compound	case	theory	smallest-magnitude principal component of the carbon-13 HFC tensor [MHz]	intermediate-magnitude principal value of the ¹³C hyperfine tensor [MHz]	principal ¹³C hyperfine coupling constant of largest magnitude [MHz]	core-polarization contribution to the ¹³C isotropic hyperfine coupling constant [MHz]
4H-silicon carbide	pair made of a P dopant on a C site and a missing C atom (PC–VC), 4H polytype, charge +2, spin 1/2, on the quasi-cubic site of C and the quasi-cubic site of C, about C1 symmetry, nucleus: C with 4 Si at 1.85 to 1.90 Å, 3.68 Å from the atom with the most spin, mean of 2 alike	HSE06	11.2	11.3	20.1	-2.60